First-principles data

Compound  Space group  System  Functional  Remark  Formation energy [eV/atom]
rhombohedral GaAl3O6  #148  R-3 order with 50% unlike pairs  PBE+D3(BJ)  doubtful: it includes the strain energy of another functional's geometry  -2.74